Computed values

## alpha-aluminium oxide, defect pair of substitutional Ga on the Al site and an Al vacancy defect, charge 0, spin 3/2, about C1 symmetry, nucleus: O with 3 Al at 1.85 to 2.06 Å and 1 Ga at 2.05 Å, 2.34 Å from the atom with the most spin
hybrid DFT (HSE06) results
remark: a state with opposed spins is lower; the ground state is unsure
integrated p spin density inside the atomic PAW sphere: 0.122 electrons

## Rh (metallic rhodium) [Fm-3m], [001]-oriented step edge on the (110) face, non-reconstructed (210) vicinal slab, 1 ML step height, 4.0 Å terrace width
LDA on rescaled PBEsol geometries results
remark: the same calculation in r2SCAN+rVV10 missed its lab check
energy to form one repeat length of step edge: 322 meV
step energy per unit length: 85.9 meV/Å

## cassiterite (stannic oxide), defect pair of substitutional Al on the Sn site and substitutional N on the O site, charge +4, C1 symmetry, local vibrational mode: the 6th highest of 6 found about its light atoms, in a phonon gap
DFT (r2SCAN) results
remark: the defect has a further local mode, which wasn't calculated
modal KE fraction (O neighbour, 1.72 Å from defect Al): 0.17
proportion of the vibrational mode's kinetic energy localised on the nitrogen of the defect: 0.16
modal KE fraction (O neighbour, 1.85 Å from defect Al): 0.14
modal KE fraction (O neighbour, 1.77 Å from defect Al): 0.13
modal KE fraction (O neighbour, 1.27 Å from defect N): 0.12
modal KE fraction (O neighbour, 1.26 Å from defect N): 0.06

## bond-switch-generated a-SiO<sub>2</sub> of normal density, reaction Si-O + HCl → Si-Cl + H-O of one molecule with one Si-O bond, at one typical 1.61 Å bond of the attacked SiO4 unit, leaving O shared by 2 Si with a bond angle of 146°, transition-state values
r2SCAN+rVV10 results
remark: the glass is a bond-switching model; the attacked bond doesn't fully break
Bader charge on the attacked Si atom: 3.21 e
Bader effective charge of the departing O atom: -1.54 e
Bader charge of the molecule-derived Cl: -0.68 e
net Bader charge on the transferring H: 0.62 e

## the gas-phase protolysis SiH3N(CH3)2 + H2O2 → SiH3OOH + HN(CH3)2
PBE0-D3(BJ)//ωB97X-D3(BJ) results
remark: the same calculation in ωB97M-V missed its lab check on activation energies
H(TS) − H(separated reactants) at 298 K on the singlet (S = 0) surface: 36.0 kJ/mol

## wet-etch step in which H<sub>3</sub>PO<sub>4</sub> in water breaks the Hf-O bond of the HfO<sub>2</sub> cluster model Hf(OH)<sub>3</sub>-OHf(OH)<sub>3</sub>, no additional explicit waters, 1 M etchant, path with the incoming group binding the metal first
ωB97M-V/SMD//B3LYP-D4 results
remark: this method missed its lab check; includes the metal's uptake of water; the metal may hold too few waters; forms with a further bridge, which can be much lower, were left out
free-energy difference at 25 °C (fifth transition state, with Hf–O cleavage, minus separated reactants): -38.6 kJ/mol
ΔG<sub>PC</sub> relative to isolated reactants (T = 25 °C): -43.1 kJ/mol

## In2O3 (Ia-3) with Ce on 3.12% of the In sites (9.5×10²⁰ cm⁻³), periodic array of neutral dopants, site beside 6 O, at the undoped r2SCAN lattice, site symmetry 2, no spin-orbit coupling
TASK on r2SCAN geometries results
remark: not checked against measurements; another form is close in energy, and other methods may prefer it; dopant states pin the Fermi level, so the carrier count is an estimate
total magnetic moment per dopant: 0.58 μB
local spin moment m_Ce: 0.58 μB
local magnetic moment on the neighbors of Ce: -0.05 μB

## HfO<sub>2</sub> with the monoclinic P21/c structure and dual cation substitution by Sr (3.12%) and Ta (6.25%), zero external stress, random alloy modelled by one Hf<sub>29</sub>Ta<sub>2</sub>SrO<sub>64</sub> SQS
r2SCAN+rVV10 results
monoclinic cell angle: 99.1 degrees
volume/cation: 34.37 Å3